formula & space group & case & functional & remark & result \\
\hline
ScMg$_2$Rh(001) slab & I4/mmm & terminated by 2 Mg over Mg & DFT (r2SCAN) & - & work function 3.30 eV \\
Ca$_2$Fe$_3$O$_8$(010) slab & P-1 & terminated by O over O and Fe, from the bulk band edges & r²SCAN+U & - & electron affinity 4.82 eV \\
SmZnTl(20-23) slab & P6$_3$/mmc & terminated by half a layer of Zn over Sm & DFT (r2SCAN) & - & work function 3.52 eV \\
Rb$_2$AgAs$_3$Se$_6$ & P2$_1$/c & - & r²SCAN+rVV10 with HSE06 band edges & only lower bounds & p type limit above valence band -0.07 eV; n type limit below conduction band 0.64 eV \\
Ho2ZnS4 & Pnma & (100) surface, ending in Ho over 2 S, from the bulk band edges & hybrid DFT (HSE06) & 4f levels left out & electron affinity 3.80 eV \\
Pd$_3$P$_2$S$_8$ & P-3m1 & neutral Pd vacancy defect, Pd-rich & r²SCAN+rVV10 & - & formation energy 2.69 eV \\
Gd$_6$FeBi$_2$(10-10) slab & P-62m & terminated by Gd over Bi & r²SCAN+rVV10 & - & outer atoms move out from slab middle (Gd) -0.32 Å \\
V$_5$S$_4$(100) slab & I4/m & terminated by S over V & DFT (r2SCAN) & - & work function 3.83 eV \\
CdP$_2$ & I4$_1$22 & P vacancy defect & hybrid DFT (HSE06) & - & transition level above valence band (+1/0) 1.35 eV; transition level below conduction band (+1/0) 0.02 eV; transition level above valence band (0/-1) 1.36 eV; transition level below conduction band (0/-1) 0.01 eV \\
Ca2Al2Hf2O9 & Pbcn & Ca vacancy & hybrid DFT (HSE06) & - & transition level above valence band (-1/-2) 1.32 eV; transition level below conduction band (-1/-2) 5.53 eV \\
CaIn$_2$O$_4$ & Fd-3m & Sn replacing In, in the growth that favours it most & r²SCAN with HSE06 band edges & - & formation energy with Fermi level at valence band top (charge +1) -2.80 eV; formation energy with Fermi level at valence band top (charge 0) 0.71 eV \\
Hf$_6$C$_5$ & C2/m & - & DFT (r2SCAN) & - & volume 13.7 Å³ per atom \\
alpha-Al$_2$O$_3$ & - & defect pair of an O vacancy defect and C replacing Al & hybrid DFT (HSE06) & C_Al–v_O(-1) can rearrange into a lower defect; C_Al–v_O can rearrange into a lower defect & transition level above valence band (+1/-1) 4.57 eV; transition level below conduction band (+1/-1) 3.54 eV \\
Ca2V2O7 & C2/m & (001) surface, ending in half a plane of Ca over 2 O & DFT (r2SCAN) & - & filled surface states above valence top 0.55 eV; tensile surface stress averaged over directions -0.3 N/m \\
ordered Ge$_{0.25}$Si$_{0.75}$(101) slab & P-4m2 & terminated by 2 Si over GeSi, from the bulk band edges & hybrid DFT (HSE06) & - & electron affinity 4.14 eV \\
wurtzite GaN & P63mc & Ni on Ga's site & r²SCAN with HSE06 band edges & further charges may be stable & zero phonon line (hole capture at charge -1) 2.11 eV; relaxation energy (hole capture at charge -1) 0.39 eV; mean phonon energy (hole capture at charge -1) 68 meV; lower bound on the Huang Rhys factor (hole capture at charge -1) 5.8; classical barrier to nonradiative capture (hole capture at charge -1) 1.87 eV; emission peak if radiative (hole capture at charge -1) 1.72 eV \\